{"compound": "NiCoFe₂B₄", "space_group": "Pm", "method": "RPBE", "remark": "doubtful: it includes the strain energy of another functional's geometry", "formation energy [eV per atom]": -0.29}